First-principles data

Ti2MnCo5B2 (P4/mbm)
functional: r²SCAN
plasma frequency: 2.56 eV
rms Fermi velocity: 2.92 ×10⁵ m/s
resistivity times mean free path: 24.4 ×10⁻¹⁶ Ω m²
lowest plasma frequency: 1.54 eV
highest plasma frequency: 3.86 eV
resistivity times mean free path along best axis: 11.8 ×10⁻¹⁶ Ω m²

Ca2PdPtSn4 (Amm2)
functional: r²SCAN
plasma frequency: 4.64 eV
rms Fermi velocity: 7.81 ×10⁵ m/s
resistivity times mean free path: 18.7 ×10⁻¹⁶ Ω m²
lowest plasma frequency: 4.47 eV
highest plasma frequency: 4.90 eV
resistivity times mean free path along best axis: 15.8 ×10⁻¹⁶ Ω m²

CrPdAl2 (#123)
functional: r²SCAN
plasma frequency: 4.26 eV
rms Fermi velocity: 6.27 ×10⁵ m/s
resistivity times mean free path: 17.6 ×10⁻¹⁶ Ω m²
lowest plasma frequency: 2.73 eV
highest plasma frequency: 4.85 eV
resistivity times mean free path along best axis: 13.8 ×10⁻¹⁶ Ω m²

TiVMoZn (#99)
functional: r²SCAN
plasma frequency: 3.10 eV
rms Fermi velocity: 2.61 ×10⁵ m/s
resistivity times mean free path: 14.3 ×10⁻¹⁶ Ω m²
lowest plasma frequency: 2.29 eV
highest plasma frequency: 3.44 eV
resistivity times mean free path along best axis: 11.9 ×10⁻¹⁶ Ω m²

BiSc5Te4 (#71)
functional: r²SCAN+rVV10
plasma frequency: 4.27 eV
rms Fermi velocity: 5.21 ×10⁵ m/s
resistivity times mean free path: 14.7 ×10⁻¹⁶ Ω m²
lowest plasma frequency: 3.92 eV
highest plasma frequency: 4.67 eV
resistivity times mean free path along best axis: 12.6 ×10⁻¹⁶ Ω m²

ScMgPd4In2 (#166)
functional: r²SCAN
plasma frequency: 5.29 eV
rms Fermi velocity: 7.61 ×10⁵ m/s
resistivity times mean free path: 13.8 ×10⁻¹⁶ Ω m²
lowest plasma frequency: 4.45 eV
highest plasma frequency: 5.66 eV
resistivity times mean free path along best axis: 12.2 ×10⁻¹⁶ Ω m²

Ti6Zn7 (#166)
functional: r²SCAN
plasma frequency: 2.80 eV
rms Fermi velocity: 2.77 ×10⁵ m/s
resistivity times mean free path: 19.1 ×10⁻¹⁶ Ω m²
lowest plasma frequency: 1.42 eV
highest plasma frequency: 3.28 eV
resistivity times mean free path along best axis: 14.4 ×10⁻¹⁶ Ω m²

NiRhSi (#62)
functional: r²SCAN
plasma frequency: 2.62 eV
rms Fermi velocity: 2.14 ×10⁵ m/s
resistivity times mean free path: 16.5 ×10⁻¹⁶ Ω m²
lowest plasma frequency: 2.19 eV
highest plasma frequency: 2.93 eV
resistivity times mean free path along best axis: 14.4 ×10⁻¹⁶ Ω m²